First-principles data

According to r²SCAN+rVV10, Ir(111) on LaPO4(010) (monazite structure) has an interface distance d_int of 2.17 Å.
According to r²SCAN+rVV10, Co (0001) on top of CaF2 (110) has an interface distance d_int of 2.38 Å.
At the r²SCAN+rVV10 level, Pt (001) on top of Mg2SiO4 (100) shows an interface distance d_int of 2.08 Å.
According to r²SCAN+rVV10, Ru (0001) on top of CaMoO4 (001) has an interface distance d_int of 1.89 Å.
At the r²SCAN+rVV10 level, RuAl (110) on top of polar orthorhombic hafnia-structured ZrO2 (210) shows an interface distance d_int of 1.70 Å.
At the r²SCAN+rVV10 level, Ir (111) on top of baddeleyite-structured HfO2 (001) shows an interface distance d_int of 1.96 Å.
According to r²SCAN+rVV10, La (111) on top of LaScO3 (100) has an interface distance d_int of 1.72 Å.
At the r²SCAN+rVV10 level, Co(0001) on HfO2(001) (tetragonal zirconia structure) shows an interface distance d_int of 1.60 Å.
According to r²SCAN+rVV10, CuPd (110) on top of polar orthorhombic hafnia-structured HfO2 (210) has an interface distance d_int of 1.77 Å.
At the r²SCAN+rVV10 level, TiN (001) on top of Y2Si2O7 (111) shows an interface distance d_int of 1.87 Å.
According to r²SCAN+rVV10, Pt (001) on top of Si-terminated La2SiO5 (010) has an interface distance d_int of 1.89 Å.
According to r²SCAN+rVV10, Ag (111) on top of ZnF2 (110) has an interface distance d_int of 2.09 Å.
At the r²SCAN+rVV10 level, W (110) on top of IrO2 (100) shows an interface distance d_int of 1.49 Å.
At the r²SCAN+rVV10 level, Zr (0001) on top of TiN (001) shows an interface distance d_int of 2.24 Å.
According to r²SCAN+rVV10, Sr (001) on top of MoSi2 (001) has an interface distance d_int of 2.17 Å.
At the r²SCAN+rVV10 level, In(101) on La2O3(0001) (A-type sesquioxide structure) shows an interface distance d_int of 2.52 Å.